Computed values

Q: What does RPA, on RPBE's structures give for the (100) surface plane of Li<sub>2</sub>WReN<sub>4</sub> [Pmma] (sites: 1)?
A: The ΔE_Cl* (RPA) is -0.16 eV.

Q: What does RPA, on RPBE's structures give for the (0001) surface plane of HgTiTe<sub>2</sub> [P6<sub>3</sub>/mmc] (sites: 1)?
A: The ΔE_Cl* (RPA) is 0.23 eV.